1. Cu2CdSiSe2S2 (Pmn21, #31), temperature: 600, bands: hse06, carriers: holes, doping: 19: AMSET without the carriers' screening of phonons (r2SCAN's bands fitted to HSE06's, with spin-orbit coupling) AMSET-calculated hole mobility μ_h at 600 K 9 cm²/Vs, AMSET-calculated p-type mobility at 600 K along the axis with the second-highest mobility 5 cm²/Vs, relative contribution of polar optical phonons to hole scattering in the pure crystal at 600 K 96 %, hole POP scattering rate at 600 K (undoped crystal) 166.2 per ps, μ_h (p = 10¹⁹ cm⁻³, 600 K, AMSET) 8 cm²/Vs, AMSET electrical conductivity at 600 K for a hole concentration of 10¹⁹ cm⁻³ 12 S/cm
2. CuAlGeSe4 (I-4): AMSET without the carriers' screening of phonons (r2SCAN's bands fitted to HSE06's, with spin-orbit coupling) AMSET-calculated hole mobility μ_h at 600 K 19 cm²/Vs, (S²σ)_max for hole doping (AMSET, T = 600 K) 23.6 μW/(cm K²), thermoelectric power from AMSET for 10¹⁹ holes/cm³ at 600 K 477 uV/K, p-type zT_max at 600 K for an assumed κ_lat 0.84, AMSET-calculated p-type mobility at 600 K along the axis with the second-highest mobility 20 cm²/Vs, hole POP scattering rate at 600 K (undoped crystal) 87.1 per ps
3. Cd3Te2Se (Cc, #9), temperature: 600, carriers: holes, doping: 19: AMSET, without screening, in r2SCAN with spin-orbit coupling AMSET-calculated hole mobility μ_h at 600 K 16 cm²/Vs, thermoelectric power from AMSET for 10¹⁹ holes/cm³ at 600 K 393 uV/K, (S²σ)_max for hole doping (AMSET, T = 600 K) 9.4 μW/(cm K²)
4. MgCN2 (R-3m): AMSET without the carriers' screening of phonons (r2SCAN's bands fitted to HSE06's, with spin-orbit coupling) AMSET-calculated hole mobility μ_h at 600 K 2 cm²/Vs, (S²σ)_max for hole doping (AMSET, T = 600 K) 4.6 μW/(cm K²), thermoelectric power from AMSET for 10¹⁹ holes/cm³ at 600 K 494 uV/K, p-type zT_max at 600 K for an assumed κ_lat 0.22, AMSET-calculated p-type mobility at 600 K along the axis with the second-highest mobility 2 cm²/Vs, hole POP scattering rate at 600 K (undoped crystal) 493.6 per ps
5. KLuZnTe3 (Cmcm, #63): AMSET without the carriers' screening of phonons (r2SCAN's bands fitted to HSE06's, with spin-orbit coupling) AMSET-calculated hole mobility μ_h at 600 K 14 cm²/Vs, (S²σ)_max for hole doping (AMSET, T = 600 K) 4.8 μW/(cm K²), thermoelectric power from AMSET for 10¹⁹ holes/cm³ at 600 K 334 uV/K, p-type zT_max at 600 K for an assumed κ_lat 0.23, AMSET-calculated p-type mobility at 600 K along the axis with the second-highest mobility 13 cm²/Vs, hole POP scattering rate at 600 K (undoped crystal) 259.6 per ps
6. HfSe2 (P-3m1, #164): AMSET without the carriers' screening of phonons (r2SCAN's bands fitted to HSE06's, with spin-orbit coupling) AMSET-calculated hole mobility μ_h at 600 K 20 cm²/Vs, (S²σ)_max for hole doping (AMSET, T = 600 K) 8.8 μW/(cm K²), thermoelectric power from AMSET for 10¹⁹ holes/cm³ at 600 K 330 uV/K, p-type zT_max at 600 K for an assumed κ_lat 0.34, AMSET-calculated p-type mobility at 600 K along the axis with the second-highest mobility 14 cm²/Vs, hole POP scattering rate at 600 K (undoped crystal) 195.4 per ps
7. Cu2InAlTeS3 (P1, #1): AMSET without the carriers' screening of phonons (r2SCAN's bands fitted to HSE06's, with spin-orbit coupling) AMSET-calculated hole mobility μ_h at 600 K 14 cm²/Vs, (S²σ)_max for hole doping (AMSET, T = 600 K) 16.4 μW/(cm K²), thermoelectric power from AMSET for 10¹⁹ holes/cm³ at 600 K 464 uV/K, p-type zT_max at 600 K for an assumed κ_lat 0.63, AMSET-calculated p-type mobility at 600 K along the axis with the second-highest mobility 14 cm²/Vs, hole POP scattering rate at 600 K (undoped crystal) 113.6 per ps
8. K2WSe4 (Pnma, #62): AMSET without the carriers' screening of phonons (r2SCAN's bands fitted to HSE06's, with spin-orbit coupling) AMSET-calculated hole mobility μ_h at 600 K 2 cm²/Vs, (S²σ)_max for hole doping (AMSET, T = 600 K) 2.2 μW/(cm K²), thermoelectric power from AMSET for 10¹⁹ holes/cm³ at 600 K 431 uV/K, p-type zT_max at 600 K for an assumed κ_lat 0.13, AMSET-calculated p-type mobility at 600 K along the axis with the second-highest mobility 1 cm²/Vs, hole POP scattering rate at 600 K (undoped crystal) 532.4 per ps
9. chalcopyrite LiInSe2: AMSET without the carriers' screening of phonons (r2SCAN's bands fitted to HSE06's, with spin-orbit coupling) AMSET-calculated hole mobility μ_h at 600 K 7 cm²/Vs, (S²σ)_max for hole doping (AMSET, T = 600 K) 7.6 μW/(cm K²), thermoelectric power from AMSET for 10¹⁹ holes/cm³ at 600 K 441 uV/K, p-type zT_max at 600 K for an assumed κ_lat 0.35, AMSET-calculated p-type mobility at 600 K along the axis with the second-highest mobility 7 cm²/Vs, hole POP scattering rate at 600 K (undoped crystal) 240.0 per ps
10. MgIn2Te4 (I-4, #82): AMSET without the carriers' screening of phonons (r2SCAN's bands fitted to HSE06's, with spin-orbit coupling) AMSET-calculated hole mobility μ_h at 600 K 20 cm²/Vs, (S²σ)_max for hole doping (AMSET, T = 600 K) 11.9 μW/(cm K²), thermoelectric power from AMSET for 10¹⁹ holes/cm³ at 600 K 398 uV/K, p-type zT_max at 600 K for an assumed κ_lat 0.51, AMSET-calculated p-type mobility at 600 K along the axis with the second-highest mobility 19 cm²/Vs, hole POP scattering rate at 600 K (undoped crystal) 117.1 per ps
11. α-Al2O3: AMSET without the carriers' screening of phonons (r2SCAN's bands fitted to HSE06's, with spin-orbit coupling) AMSET-calculated hole mobility μ_h at 600 K 2 cm²/Vs, (S²σ)_max for hole doping (AMSET, T = 600 K) 6.6 μW/(cm K²), thermoelectric power from AMSET for 10¹⁹ holes/cm³ at 600 K 571 uV/K, p-type zT_max at 600 K for an assumed κ_lat 0.35, AMSET-calculated p-type mobility at 600 K along the axis with the second-highest mobility 2 cm²/Vs, hole POP scattering rate at 600 K (undoped crystal) 266.6 per ps
12. GaAlN2 (Pna21), temperature: 600, bands: hse06, carriers: holes, doping: 19: AMSET without the carriers' screening of phonons (r2SCAN's bands fitted to HSE06's, with spin-orbit coupling) AMSET-calculated hole mobility μ_h at 600 K 7 cm²/Vs, AMSET-calculated p-type mobility at 600 K along the axis with the second-highest mobility 5 cm²/Vs, relative contribution of polar optical phonons to hole scattering in the pure crystal at 600 K 89 %, hole POP scattering rate at 600 K (undoped crystal) 133.9 per ps, μ_h (p = 10¹⁹ cm⁻³, 600 K, AMSET) 5 cm²/Vs, AMSET electrical conductivity at 600 K for a hole concentration of 10¹⁹ cm⁻³ 9 S/cm